1. AlGa₃In₃P₇ [R3m]: DFT-r2SCAN density 4.184 g cm⁻³, avg. NN distance r_NN 2.408 Å, a 3.993 Å, unit cell dimension c 68.76 Å, average distance from the P site to its 4 nearest neighbors 2.450 Å
2. LaCoSi2 [Cmcm]: DFT-HSE06 net magnetic moment μ 0.4 μB per atom
3. Au3In [Pm-3m]: SG4 lowest optical phonon frequency at Γ (imaginary shown as negative) 59.07 1/cm
4. Sr₂Ba₂AsSbBr₂ [P2/m]: DFT-HSE06 (remark: doubtful) hole conductivity effective mass (directional harmonic mean) 0.662 m₀
5. Sn₃GeS₂Se₆ [P3m1], -1.6% (0001) biaxial strain: HSE06+D3(BJ) calculated band gap 0.6 eV
6. Pt₂TiSe₆ [P3̄m1], under 2 GPa: rev-vdW-DF2 volume 21 Å³ per atom
7. InCsS₂ [I4/mcm]: PET-OMAD-S (machine-learned potential) (remark: without LO-TO splitting) maximum zone-center phonon frequency (no LO-TO splitting) 329 1/cm
8. TaRuAs [F-43m], +3% biaxial strain in the (111) plane: MGGAC calculated band gap 0.9 eV